Simulation summary

Crystal  Space group  Case  Theory  Remark  Result
HfZrTiPtS8  P2/m  -  SCAN  -  E_onset (α = 10 μm⁻¹) 1.547 eV; reflectance (589 nm) 42.04 %; optical constant n at 589 nm 3.866; extinction coefficient κ (λ = 589 nm) 1.732; optical constant n at 193 nm 1.904; extinction coefficient κ (λ = 193 nm) 1.698
KLaZrSnO6  I-4  (110) biaxial strain, ε = +1%  DFT (PBEsol)  doubtful  electron effective mass 0.69 m₀
TaRhCo2  P4/mmm  -  DFT (PBEsol)  -  theoretical energy band gap 0.00 eV
CuNbO3  P21/c  +2% biaxial strain in the (001) plane  DFT (r2SCAN)  -  E_onset (α = 10 μm⁻¹) 1.530 eV; reflectance (589 nm) 34.88 %; optical constant n at 589 nm 3.134; extinction coefficient κ (λ = 589 nm) 1.470; optical constant n at 193 nm 1.967; extinction coefficient κ (λ = 193 nm) 1.477